crystal; system; functional; remark; shortest bond length Ta-N [Å]; longest bond length Ta-N [Å]; shortest bond length Ta-O (to the surface) [Å]; longest bond length Ta-O (to the surface) [Å]; height above the adsorbate-free surface's top heavy atom [Å]
hydroxylated hexagonal La2O3(0001) (10.0 OH/nm²); "Ta atom (in C12H29N3Ta; bonded to 3 N, and to 2 O of the surface) of the adsorbed product of the step O-H* + Ta(NtBu)(NEt2)3 → O-Ta(NtBu)(NEt2)2* + HNEt2, coverage = 0.83/nm2"; r2SCAN+rVV10; "one of several forms of this termination; the surface is metastable, as it has a lower form; the product may have lower forms"; 1.81; 2.09; 1.92; 2.23; 1.5